Formula, Space group, System, Functional, Remark, Result
sinoite (Si₂N₂O), -, "Hᵢ–N(O) complex, net charge -1, electron spin 1/2, roughly Cs local symmetry", HSE06, this charge is never the stable one, net spin on all the H atoms 0.09 electrons; net spin on all the N atoms 0.29 electrons; net spin on all the O atoms 0.09 electrons; net spin on all the Si atoms 0.53 electrons
β-LiPb, "Pm-3m, #221", "grain-boundary-free, perfectly rough surfaces (p = 0), orientationally averaged", PBEsol + a Boltzmann size-effect model, not checked against measurements; its bulk resistivity comes from a calculation that missed its lab check; the phonons aren't converged; the lattice has imaginary phonons at 295 K in one or more functionals, square-wire resistivity at 295 K (5 nm wide) 30.6 μΩ cm; square-wire resistivity at 295 K (10 nm wide) 21.2 μΩ cm; square-wire resistivity at 295 K (20 nm wide) 16.6 μΩ cm; square-wire resistivity at 295 K (50 nm wide) 14.1 μΩ cm